Calculated properties

We ran SCC-DFTB (tight binding) on hexagonal diamond Si (P6$_{3}$/mmc, hexagonal) (biaxially strained by +0.75% in the (0001) plane) and found that its softest optical mode frequency at q = 0 (negative if unstable) is 126.1 cm-1. When ordered Hf$_{0.75}$Zr$_{0.25}$C (P$\bar{6}$m2, hexagonal) is calculated with rVV10, the D(E) averaged from about 0.2 eV below to about 0.2 eV above E$_{F}$ is 0.159 states/eV per atom.